r2SCAN meta-GGA gives the recoil ejection of F from the surface of initially bare amorphous HfO2, then modified (added HF: 0.8 per nm²) (kick along the outward normal to the F atom, which has 1 F-Hf bond to the surface and lies 0.21 Å below the highest atom, 1.19 nm² cell at 0 K) (remark: not checked against measurements; a learned potential made the glass) an unrelaxed binding energy of F (cost of removal as a neutral atom, all atoms fixed) of 7.22 eV.